Simulation summary

With HISS, we obtain for YZnPO (space group R-3m) a calculated minimum direct band gap of 2.358 eV.
With DFT (PBEsol), we obtain for Co$_3$Cd$_2$B$_2$ (space group Cmmm) a V/N of 11.3 A^3/atom.